Calculated properties

At the optB88-vdW//rev-vdW-DF2 level, the reaction SiH3CH3* → SiH2CH3* + H* on Si-terminated Mo3Si(110) precovered with 17.0 O per nm² (1.35 nm² cell) (remark: the same calculation in rev-vdW-DF2 missed its lab check on clean surfaces' barriers; the layer has a lower arrangement that the search missed; the surface itself rearranges; counts from the reactant's rearranged layer; the top may be too high, as its layer is in a higher form than the reactant's; the search may have missed a lower arrangement of the layer; may include a further rebuilding of the surface) shows a TS energy vs. gas-phase reactant of 0.17 eV.
At the optB88-vdW//rev-vdW-DF2 level, the reaction Rh(CO)* → Rh* + CO* on Si-terminated MnP-type RhSi(011) (axes b < a < c) precovered with 15.2 Si per nm² (cell cross-section 1.58 nm^2) (remark: the same calculation in rev-vdW-DF2 missed its lab check on clean surfaces' barriers; the surface itself rearranges; the clean surface was searched harder than the layer) shows a transition-state energy relative to that on the clean surface, both referenced to the gas phase of -1.12 eV.
According to ωB97M-V//r2SCAN+rVV10, pyridine adsorbed on bare amorphous HfO2 (molecular adsorption, coverage 0.84 nm⁻²) (remark: not checked against measurements; one small patch, and a learned potential made the glass) has an adsorption energy, defined as E(adsorbate/surface) − E(surface) − E(free adsorbate) of -1.96 eV.
At the RPBE//r2SCAN+rVV10 level, the etch step COF2(g) → COF (on 1 La and 1 O) + F (on 3 La), with the surface's La-O formed (COF2 breaking its C-F bond) on bare hex-La2O3(0001) (supercell cross-section 1.20 nm²) (remark: not checked against measurements; the path starts from an adduct; the saddle covers only a later part of the step) shows an activation energy Ea with respect to the adsorbed reactant state of -0.01 eV and a TS energy relative to isolated reactants of -0.90 eV.
At the transition-state theory on r2SCAN+rVV10 level, a single Pd adatom on 1L-MoTe2 (remark: this method missed its lab check on barriers) shows a hop frequency per pathway in the easiest direction at 25 °C of 13000 s⁻¹, a hop frequency per pathway in the easiest direction at 100 °C of 670000 s⁻¹, a hop frequency per pathway in the easiest direction at 250 °C of 6.2e+07 s⁻¹ and a hop frequency per pathway in the easiest direction at 400 °C of 7.6e+08 s⁻¹.
According to PBE0-D3(BJ)//ωB97X-D3(BJ), gas-phase ligand exchange between BHCl2 and AlH3 to form BH2Cl and AlH2Cl (remark: not checked against measurements) has an enthalpy of reaction at 298 K of -70.2 kJ/mol.
According to HSE06 ΔSCF, an N atom (bonded to 4 Si at 1.69 to 1.85 Å; 4.3 Å from the defect's centre; 3.4 Å into the amorphous Si3N4 from the interface at the N face (000-1) of Al0.25Ga0.75N) at an N vacancy (charge +3; 0.8 Å into the Al0.25Ga0.75N from the interface at the N face (000-1) of Al0.25Ga0.75N) in a stack of Si3N4 on polar-face Al0.25Ga0.75N (remark: atoms' shifts narrowly missed their lab check; one small model of the interface) has a change in the same atom's N 1s binding energy on introducing the defect of 2.04 eV.
At the r2SCAN on r2SCAN+rVV10 geometries level, a surface Ru atom (bonded to 2 H and 9 Ru, and to Hf of the adsorbate; level with the adsorbate-free surface's top heavy atom; one of 2 alike) beside reacted Hf(OEt)4 (turned into C8H21HfO4 (with H from the slab, on Ru)) on H_fcc/Ru(0001) at θ_H = 1 (coverage = 0.63/nm2) (remark: other products may be lower) shows a net Bader charge of the ruthenium atom in the ground state of -0.09 e, a Bader charge on core-ionised Ru, counting the hole's positive charge of -0.38 e and a highest minus lowest initial-state Ru 3d5/2 core-level shift (CLS) among like atoms of 0.05 eV.
At the DFT (r2SCAN) level, a Zn atom (bonded to 5 O; to 4 O without the defect; 3.53 Å from the defect) at interstitial H (charge +1; as a hydroxyl; nearest metals Ga at 2.4 Å, Ga at 2.5 Å, Ga at 2.6 Å, In at 2.8 Å and Zn at 2.8 Å) in amorphous InGaZnO_x (In/Ga/Zn molar ratio 2/3/1) (remark: not checked against measurements; a learned potential made the glass; without the cell's charged background, about 0.2 eV higher per unit of positive charge; with the core hole its sign may differ) shows a Zn 1s binding energy shift without final-state effects, relative to the Zn average in the defect-free film of -0.43 eV and an initial-state contribution to the Zn 1s binding energy shift, referenced to the same atom with no defect present of 0.00 eV.
At the r2SCAN on PBEsol geometries level, randomly distributed substitutional Ge on Al sites in cubic Al (Fm-3m) (concentration of 25.0 per 100 host sites) shows a DOS at EF of 0.39 states/(eV atom).
According to hybrid DFT (HSE06), interstitial Mo in wurtzite GaN (P63mc) (charge +1, spin 1/2, about C3v symmetry, nucleus: N with 4 Ga at 1.93 to 2.07 Å and 1 Mo at 2.36 Å, 2.36 Å from the atom with the most spin, mean of 3 alike) has a smallest-magnitude principal value of the ¹⁴N hyperfine tensor of -1.97 MHz, a ¹⁴N HFC principal value Aii (second largest in magnitude) of -3.63 MHz, a largest-magnitude principal value of the ¹⁴N hyperfine tensor of -3.63 MHz and a core polarisation term of the ¹⁴N isotropic HFCC of 0.23 MHz.
At the HISS level, C_{i}–S_{C} in 4H-SiC (cubic-like C lattice site (k), N↑ − N↓ = 1 at charge +3 and 0 at charge +2 (moments in μB), local-minimum but not lowest-energy structure at charge +2) (remark: the pair isn't bound at some charges; from an extrapolated curve; such barriers missed their lab check, and real ones can be far lower) shows a ΔEb for hole capture, q = +2 (classical, from potential energy curves along the configuration coordinate) of 0.01 eV.
According to rev-vdW-DF2, the deposition of MoSi2(s) from MoCl5(g) and 9/4 Si2H6(g), releasing 5/2 SiCl2(g) and 27/4 H2(g) (remark: this method missed its lab check, putting depositions too far uphill) has an E_elec(products) − E_elec(reactants) of -1.89 eV, a ΔrG at 200 °C, pi = 1 bar for every gas of -5.48 eV, a ΔrG at 300 °C, pi = 1 bar for every gas of -6.15 eV and a ΔrG at 400 °C, pi = 1 bar for every gas of -6.83 eV.
At the r2SCAN+rVV10//rev-vdW-DF2 level, the reaction Rh(C2H4)2(Cp)* → Rh(C2H4)(Cp)* + C2H4* on Rh(100) (remark: the same calculation in rev-vdW-DF2 missed its lab check; an adsorbate's ring lies on the surface, and has nearly left its metal; an earlier saddle may be higher) shows an activation energy (Ea) relative to the adsorbed reactant state of 0.01 eV.
At the optB86b-vdW on r2SCAN geometries level, Fe on P's site in MoP (P-6m2) (remark: not checked against measurements) shows a defect formation energy of dissolved Fe, chemical potentials fixed by bulk Fe and bulk P of 3.16 eV.
At the DFT (r2SCAN) level, an In atom (bonded to 5 O; 2.90 Å from the defect) at interstitial H (charge -1; as a hydroxyl; nearest metals Zn at 2.6 Å, In at 2.9 Å, In at 2.9 Å, Ga at 3.0 Å and In at 3.1 Å) in amorphous InGaZnO_x (In/Ga/Zn molar ratio 3/1/1) (remark: not checked against measurements; a learned potential made the glass; it may ionize in a larger cell; metals trap two of the electrons, and in HSE06 such forms are almost never as stable as charge +1; without the cell's charged background, about 0.2 eV higher per unit of positive charge; with the core hole its sign may differ) shows an In 1s binding energy shift without final-state effects, relative to the In average in the defect-free film of -0.01 eV and an initial-state contribution to the In 1s binding energy shift, referenced to the same atom with no defect present of 0.09 eV.
According to PBEsol on HSE06 geometries, Ca on Al's site next to Ca on Al's site in wurtzite AlN (P63mc) (charge +1, spin 3/2, about C1 symmetry, nucleus: Ca with 5 N at 2.16 to 2.73 Å, part of the defect, 2.28 Å from the atom with the most spin) (remark: the ground state is unsure) has a ⁴³Ca nuclear quadrupole coupling constant of 3.28 MHz and a site spin magnetisation (Voronoi-cell integration) of 0.065 electrons.
At the binary-encounter-Bethe (BEB) theory on G0W0 levels//ωB97X-D3(BJ) level, gaseous HNEt2 (name: diethylamine) (remark: not checked against measurements) shows an electron collisional ionisation rate coefficient in a Maxwellian plasma with kT_e = 2 eV of 3.1e-16 m³/s, an electron collisional ionisation rate coefficient in a Maxwellian plasma with kT_e = 3 eV of 2.6e-15 m³/s, an electron collisional ionisation rate coefficient in a Maxwellian plasma with kT_e = 5 eV of 1.8e-14 m³/s and an electron collisional ionisation rate coefficient in a Maxwellian plasma with kT_e = 10 eV of 9.7e-14 m³/s.
At the TASK on r2SCAN+rVV10 geometries level, 2H-WS2:Cl (P63/mmc, [Cl] = 5.7×10²⁰ cm⁻³, 1.56% of S sites) (bulk layered crystal, periodic neutral dopants, undoped r2SCAN+rVV10 lattice, site symmetry m, no SOC) (remark: not checked against measurements; another form is close in energy, and other methods may prefer it) shows a theoretical center of gravity of the majority-spin in-gap impurity band relative to the valence-band maximum of 0.82 eV, a theoretical offset from the valence band maximum to the bottom of the majority-spin in-gap dopant band of 0.78 eV, a theoretical top of the majority-spin in-gap impurity band relative to the VBM of 0.84 eV, an electron occupancy of the in-gap impurity band in the majority-spin channel of 100 %, a dopant (Cl) contribution to the spin-majority defect band in the gap of 11 % and a weight on the first coordination shell of Cl of the majority-spin impurity band (IB) within the bandgap of 60 %.
At the harmonic transition-state theory on r2SCAN+rVV10//rev-vdW-DF2 level, the reaction CH3NC(CH3)N* → CH3NC(CH2)N* + H* on Al-terminated NiAl(100) (remark: the same calculation in rev-vdW-DF2 missed its lab check on barriers) shows a 200 °C forward rate constant, log10(k/s⁻¹) of 0.7, a 300 °C forward rate constant, log10(k/s⁻¹) of 2.8, a 400 °C forward rate constant, log10(k/s⁻¹) of 4.2 and a log10 kb (s⁻¹ per site, unit coverages) at 300 °C of -2.7.
According to r2SCAN on HSE06 geometries, La on Zr's site next to La on Zr's site in monoclinic ZrO2 (P21/c) (charge -1, spin 1/2, about C1 symmetry, nucleus: La with 7 O at 2.21 to 2.54 Å, part of the defect, 2.54 Å from the atom with the most spin) (remark: this charge is never the stable one; the isotropic part lacks core polarization) has a ¹³⁹La isotropic hyperfine coupling constant of 31.8 MHz and a b(¹³⁹La) (A∥ = a_iso + 2b) of 17.7 MHz.
At the r2SCAN+rVV10 level, a surface Cu atom (bonded to 9 Cu, and to W of the adsorbate; 0.3 Å below the adsorbate-free surface's top heavy atom) beside the adsorbed product of the step WCl5 → WCl4* + Cl* on bare Cu(100) (coverage 0.99 per nm²) (remark: may be in another magnetic state; the product may have lower forms) shows a lower end of the Cu–Cu bond-length range of 2.35 Å, a longest Cu–Cu bond length of 3.24 Å and a bond length between surface Cu and adsorbate W of 2.31 Å.
According to harmonic transition-state theory on RPBE//rev-vdW-DF2, the elementary step *Al(CH3)3 + *NiCl2 → *Al(CH3)3Cl + *NiCl on the Ni(111) surface (remark: only an estimate, as no saddle converged) has a log10 of the forward rate constant in s⁻¹ at 200 °C, per site at unit coverages of 4.6, a log10 of the forward rate constant in s⁻¹ at 300 °C, per site at unit coverages of 5.8 and a log10 of the forward rate constant in s⁻¹ at 400 °C, per site at unit coverages of 6.7.
According to ωB97M-V//ωB97X-D3(BJ), the gas-phase dissociative ionization e⁻ + Co(EtCp)(OH) → Co(OH) + EtCp⁺ + 2 e⁻ (remark: not checked against measurements; spin-contaminated; a ground state's spin is unsure) has a thermochemical onset at 0 K of 11.35 eV.